Calculated properties

DD-PBE0 predicts that Ca replacing Y in orthorhombic perovskite lanthanum yttriate (site fraction 1/8) has a total spin magnetic moment of the cell of 1 μ_B.